* trigonal C4VMo7 (space group P3m1): GGA-PBEsol formation enthalpy -0.20 eV/atom
* monoclinic Cs2Rb4OTe2 (space group C2/m): r²SCAN+D3(BJ)-ATM formation enthalpy -1.23 eV/atom
* CsCaBr3 (space group P4/mbm): MACE-MPA-0+D3(BJ) (machine-learned potential) formation enthalpy -2.29 eV/atom
* cubic Zn2Si (space group Fm-3m): PET-MAD-S 1.6 (machine-learned potential) formation enthalpy 0.14 eV/atom
* trigonal MgMnTeO6 (space group P312): GGA-PBEsol (remark: not the ground state) formation enthalpy -1.71 eV/atom
* tetragonal AuNi2In (space group I-4m2): HSE formation enthalpy -0.05 eV/atom
* cubic TiCr2Mn (space group F-43m): MACE-MPA-0 (machine-learned potential) formation enthalpy -0.09 eV/atom
* hexagonal AgCuSn (space group P-6m2): LDA (remark: doubtful: it includes the strain energy of another functional's geometry) formation enthalpy 0.19 eV/atom